Computed values

formula, space group, case, method, remark, result
PdAu2, P-3m1, (0001) surface, r2SCAN meta-GGA, -, work function φ 5.14 eV
CsLa₅Ge₂Te₄, "P3̄m1, #164", -, r2SCAN meta-GGA, -, crystallographic density D_x 5.64 g cm⁻³; energy above the lowest-energy combination of other phases 72 meV atom⁻¹; cohesive energy of the solid 4.62 eV atom⁻¹
Ba2CaTe3, P-3m1, (01-12) surface, r2SCAN+rVV10, -, ionization energy 4.55 eV
K₆Li₅TlBa₅Zn₆GeF₃₆, "Cm, #8", -, G0W0 with spin-orbit coupling, -, calculated band gap 6.78 eV
HfCo₂, "P6₃/mmc, #194", -, r2SCAN meta-GGA, -, maximum local magnetic moment 1.55 Bohr magnetons; magnetisation μ_0M 0.65 T; absolute value of the spin polarization at E_F 47 %; E(lowest non-FM order) − E(FM) 10 meV per magnetic atom
Mn₄RuSiB₂, "I4/mcm, #140", (105)-oriented surface, r2SCAN meta-GGA, -, surface formation energy 2.24 J m-2
Rb₂KNaCa₄I₁₂, "C2/m, #12", (001)-oriented surface, r2SCAN+rVV10, -, surface formation energy 0.21 J m-2
SrIrF6, R-3, (11-26) surface, "HSE06, as a correction to r2SCAN+rVV10", a learned potential puts a cut that couldn't be used 0.15 J/m² lower, "ionisation potential at the HSE06 level 8.81 eV; EA (HSE06, most stable surface) 6.72 eV"
SrAg2GeS4, I222, -, r2SCAN+rVV10, -, net magnetic moment μ 0.00 μ_B/atom
Be₂SiC₂, "P4̄m2, #115", -, r2SCAN meta-GGA, -, formation enthalpy -0.05 eV atom⁻¹
LiIrO2, R-3m, -, r2SCAN meta-GGA, -, bulk modulus K 130 GPa
Ca2GeO4, Pbca, -, HSE06 hybrid DFT, -, calculated band gap 5.23 eV